DFT results

Task: estimate the r²SCAN+rVV10 result for trigonal PtLiCsBr₆ (P312).
Answer: size of the Li NMR quadrupolar coupling C_Q 0.022 MHz, highest pure quadrupole resonance frequency of lithium 0.011 MHz, EFG tensor eigenvalue V_zz for Br 56.8 ×10²¹ V/m², η_Q(Br) 0.15, size of the Br NMR quadrupolar coupling C_Q 424 MHz and highest pure quadrupole resonance frequency of bromine 213 MHz

Q: What does r2SCAN give for tetragonal V₂Hf (I4₁22)?
A: The size of the V NMR quadrupolar coupling C_Q is 5.14 MHz and the highest pure quadrupole resonance frequency of vanadium is 1.06 MHz.

Q: What does r2SCAN give for cubic In₄Pt₁₃Sc₆ (Im3̄m)?
A: The size of the In NMR quadrupolar coupling C_Q is 375 MHz and the highest pure quadrupole resonance frequency of indium is 62.5 MHz.

Task: estimate the r²SCAN+U result for monoclinic Co₂V₂O₁₁Se₂ (P2₁/m).
Answer: size of the V NMR quadrupolar coupling C_Q 4.72 MHz and highest pure quadrupole resonance frequency of vanadium 0.905 MHz

Task: estimate the r²SCAN+rVV10 result for rhombohedral VU₃Rb₃S₈ (R3̄m).
Answer: size of the V NMR quadrupolar coupling C_Q 1.90 MHz and highest pure quadrupole resonance frequency of vanadium 0.408 MHz

Q: What does r2SCAN give for HfTiRh2 (P4/mmm)?
A: The size of the Ti NMR quadrupolar coupling C_Q is 2.54 MHz, the highest pure quadrupole resonance frequency of titanium is 0.543 MHz, the EFG tensor eigenvalue V_zz for Rh is -2.85 ×10²¹ V/m² and the η_Q(Rh) is 0.34.

Q: What does r2SCAN give for SrSmAlO4 (I4mm)?
A: The size of the Al NMR quadrupolar coupling C_Q is 5.84 MHz and the highest pure quadrupole resonance frequency of aluminum is 1.75 MHz.

Q: What does r2SCAN give for V3GeN (Cmcm)?
A: The size of the N NMR quadrupolar coupling C_Q is 0.596 MHz and the highest pure quadrupole resonance frequency of nitrogen is 0.528 MHz.

Q: What does r²SCAN+U+rVV10 give for triclinic TiICl₂ (P1̄)?
A: The size of the I NMR quadrupolar coupling C_Q is 361 MHz and the highest pure quadrupole resonance frequency of iodine is 104 MHz.

Task: estimate the r2SCAN result for tetragonal In₅PdZr (P4/mmm).
Answer: size of the Pd NMR quadrupolar coupling C_Q 5.30 MHz and highest pure quadrupole resonance frequency of palladium 1.59 MHz

Q: What does r2SCAN give for rhombohedral Li₈SbS₆ (R3̄)?
A: The size of the S NMR quadrupolar coupling C_Q is 16.8 MHz and the highest pure quadrupole resonance frequency of sulfur is 8.44 MHz.

Task: estimate the r²SCAN+rVV10 result for orthorhombic MgCaBaSbP (Cmc2₁).
Answer: size of the Ca NMR quadrupolar coupling C_Q 1.03 MHz, highest pure quadrupole resonance frequency of calcium 0.205 MHz, EFG tensor eigenvalue V_zz for Mg -1.14 ×10²¹ V/m², η_Q(Mg) 0.49, size of the Mg NMR quadrupolar coupling C_Q 5.51 MHz and highest pure quadrupole resonance frequency of magnesium 1.58 MHz

Task: estimate the r2SCAN result for orthorhombic CuBSe₂ (Pna2₁).
Answer: size of the B NMR quadrupolar coupling C_Q 0.178 MHz and highest pure quadrupole resonance frequency of boron 0.100 MHz

Q: What does r2SCAN give for monoclinic HfPdSr₂O₆ (P2₁/c)?
A: The size of the Hf NMR quadrupolar coupling C_Q is 112 MHz and the highest pure quadrupole resonance frequency of hafnium is 22.9 MHz.

Q: What does r2SCAN give for NaTi2(PO4)3 (R-3c)?
A: The size of the Ti NMR quadrupolar coupling C_Q is 0.035 MHz, the highest pure quadrupole resonance frequency of titanium is 0.008 MHz, the EFG tensor eigenvalue V_zz for P is 0.95 ×10²¹ V/m² and the η_Q(P) is 0.24.

Q: What does r2SCAN give for orthorhombic Ga₄Pd₃Ca₂ (Fmmm)?
A: The size of the Ga NMR quadrupolar coupling C_Q is 29.7 MHz and the highest pure quadrupole resonance frequency of gallium is 15.0 MHz.

Task: estimate the r2SCAN result for tetragonal Al₄Ir₃NiLa₂ (P4̄m2).
Answer: size of the Ni NMR quadrupolar coupling C_Q 1.20 MHz and highest pure quadrupole resonance frequency of nickel 0.601 MHz

Task: estimate the r2SCAN result for orthorhombic bismuth orthotantalate.
Answer: size of the Ta NMR quadrupolar coupling C_Q 426 MHz and highest pure quadrupole resonance frequency of tantalum 85.2 MHz

Q: What does r2SCAN give for Sr2GdNbO6 (P21/c)?
A: The size of the Gd NMR quadrupolar coupling C_Q is 108 MHz, the highest pure quadrupole resonance frequency of gadolinium is 54.7 MHz, the EFG tensor eigenvalue V_zz for Nb is 1.53 ×10²¹ V/m², the η_Q(Nb) is 0.73, the size of the Nb NMR quadrupolar coupling C_Q is 11.9 MHz and the highest pure quadrupole resonance frequency of niobium is 1.89 MHz.

Task: estimate the r2SCAN result for BaCu(PO4)F (P212121).
Answer: size of the Cu NMR quadrupolar coupling C_Q 95.6 MHz, highest pure quadrupole resonance frequency of copper 47.9 MHz, EFG tensor eigenvalue V_zz for P -1.30 ×10²¹ V/m², η_Q(P) 0.39, EFG tensor eigenvalue V_zz for F 7.31 ×10²¹ V/m² and η_Q(F) 0.40

Q: What does r2SCAN give for LaMgCdGe2 (I-4m2)?
A: The size of the Mg NMR quadrupolar coupling C_Q is 1.63 MHz, the highest pure quadrupole resonance frequency of magnesium is 0.489 MHz, the EFG tensor eigenvalue V_zz for Ge is 10.7 ×10²¹ V/m², the η_Q(Ge) is 0.71, the size of the Ge NMR quadrupolar coupling C_Q is 50.6 MHz and the highest pure quadrupole resonance frequency of germanium is 8.08 MHz.

Q: What does r2SCAN give for tetragonal Cu₂Pd (I4/mmm)?
A: The size of the Cu NMR quadrupolar coupling C_Q is 2.58 MHz and the highest pure quadrupole resonance frequency of copper is 1.29 MHz.

Q: What does r²SCAN+U give for CaVSi2O6 (C2/c)?
A: The size of the V NMR quadrupolar coupling C_Q is 0.903 MHz, the highest pure quadrupole resonance frequency of vanadium is 0.187 MHz, the EFG tensor eigenvalue V_zz for Si is -4.54 ×10²¹ V/m² and the η_Q(Si) is 0.50.

Q: What does r²SCAN+rVV10 give for orthorhombic Ba₅GeSb₂ (Pnma)?
A: The size of the Sb NMR quadrupolar coupling C_Q is 57.9 MHz and the highest pure quadrupole resonance frequency of antimony is 15.7 MHz.

Q: What does r²SCAN+rVV10 give for monoclinic CeNa₂Sb₂S₆ (C2/m)?
A: The size of the Sb NMR quadrupolar coupling C_Q is 53.5 MHz and the highest pure quadrupole resonance frequency of antimony is 15.9 MHz.

Task: estimate the r2SCAN result for TiNbMoGa (P4mm).
Answer: size of the Nb NMR quadrupolar coupling C_Q 10.9 MHz, highest pure quadrupole resonance frequency of niobium 1.82 MHz, EFG tensor eigenvalue V_zz for Mo 5.64 ×10²¹ V/m², η_Q(Mo) 0.00, size of the Mo NMR quadrupolar coupling C_Q 3.00 MHz and highest pure quadrupole resonance frequency of molybdenum 0.899 MHz

Task: estimate the r2SCAN result for monoclinic Zn₂Pd₂Hf (C2/c).
Answer: size of the Pd NMR quadrupolar coupling C_Q 58.5 MHz, highest pure quadrupole resonance frequency of palladium 16.3 MHz, EFG tensor eigenvalue V_zz for Zn -1.05 ×10²¹ V/m², η_Q(Zn) 0.63, size of the Zn NMR quadrupolar coupling C_Q 3.11 MHz and highest pure quadrupole resonance frequency of zinc 0.874 MHz

Q: What does r2SCAN give for Ba2Pt2Cu (Immm)?
A: The size of the Cu NMR quadrupolar coupling C_Q is 35.1 MHz and the highest pure quadrupole resonance frequency of copper is 20.2 MHz.

Task: estimate the r2SCAN result for hexagonal GaZrCo₂ (P6₃/mmc).
Answer: size of the Zr NMR quadrupolar coupling C_Q 7.47 MHz, highest pure quadrupole resonance frequency of zirconium 2.07 MHz, EFG tensor eigenvalue V_zz for Ga 9.69 ×10²¹ V/m², η_Q(Ga) 0.04, size of the Ga NMR quadrupolar coupling C_Q 40.1 MHz and highest pure quadrupole resonance frequency of gallium 20.0 MHz

Q: What does r²SCAN+rVV10 give for cubic ordered InAs₀.₇₅P₀.₂₅ (P4̄3m)?
A: The size of the As NMR quadrupolar coupling C_Q is 9.91 MHz, the highest pure quadrupole resonance frequency of arsenic is 4.95 MHz and the EFG tensor eigenvalue V_zz for P is 0.00 ×10²¹ V/m².

Q: What does r²SCAN+U give for monoclinic CuZnSe₂O₆ (P2₁/c)?
A: The size of the Zn NMR quadrupolar coupling C_Q is 30.9 MHz, the highest pure quadrupole resonance frequency of zinc is 8.81 MHz, the EFG tensor eigenvalue V_zz for Se is -37.2 ×10²¹ V/m² and the η_Q(Se) is 0.08.

Task: estimate the r2SCAN result for tetragonal Sn₃MgSr (I4̄m2).
Answer: size of the Mg NMR quadrupolar coupling C_Q 1.97 MHz and highest pure quadrupole resonance frequency of magnesium 0.592 MHz